DFT results

SiO2 on Si0.75Ge0.25(110) strained to the silicon lattice, Si dangling bond (backed by three Si, a centre of the Pb family) with added NH2 near the interface, depth in Si0.75Ge0.25 = 0.8 Å, relative to interface 2 / r²SCAN (remark: one site in one model; shallow levels aren't counted; a lower structure may be missing; its depth differs with its charge) / defect charge q stable over the whole Si0.75Ge0.25 bandgap: 0.00 e